CsRbSnI$_6$ (F$\bar{4}$3m) was studied in PET-OMAD-S+D3(BJ) (machine-learned potential), where its E$_f$ equals -1.26 eV/atom.

antifluorite K$_2$Se (Fm$\bar{3}$m) was studied in PBEsol0, where its theoretical E$_g$^dir equals 3.677 eV.

Within vdW-DF-cx, MgZnO2 (P3m1) is found to have a volume per atom of 12.2 Å³/atom.

Within PBEsol, TaCoNiSi2 (I-4m2) is found to have a ρλ figure of merit for c-axis transport of 46.52 10⁻¹⁶ Ω m².

Within rSCAN, WV3O8 (Pmmm) is found to have a net spin moment of 0.35 Bohr magnetons per atom.

Within PBE+U, K$_3$V$_2$F$_9$ (P$\bar{6}$2c) is found to have an a of 5.978 Å and a lattice parameter c of 14.81 Å.

A 2D slab of VS$_2$ was studied in PBEsol, where its mean nearest-neighbour (NN) spacing equals 2.332 Å, its separation of the outermost nuclei along the surface normal equals 2.950 Å, its a equals 3.128 Å and its mean bond length between the V site and its 6 nearest neighbours equals 2.332 Å.

ScOs2 (P63/mmc) was studied in PET-OMat-S (machine-learned potential), where its volume per atom equals 16.8 Å³/atom.

GeSi9 (R3m) (-1.6% uniaxial strain along [0001]) was studied in Tersoff (force field), where its volume per atom equals 20.1 Å³/atom.

Within LDA, AgTaO3 (Pm-3m) (on the lattice of KTaO3) is found to have an effective mass of electrons of 0.32 m_0.

Within LAK, InGa$_2$AlAs$_4$ (Cm) is found to have a theoretical VBM–CBM gap of 1.43 eV.

Within MACE-MPA-0 (machine-learned potential), CdZnSe$_2$ (P3m1) is found to have a volume per atom of 26.9 Å³/atom.

CdSnO2 (P4mm) was studied in mBJ, where its effective mass of electrons equals 0.46 m_0.

Ti2N2O (Cmc21) (+0.5% uniaxial strain along [100]) was studied in LDA, where its volume per atom equals 15.9 Å³/atom.

Within PBE, In$_2$YAlN$_4$ (Cm) is found to have an effective mass of electrons of 0.14 m_0.

Within vdW-DF-cx, TaVN$_2$ (P$\bar{6}$m2) is found to have a theoretical VBM–CBM gap of 0.00 eV.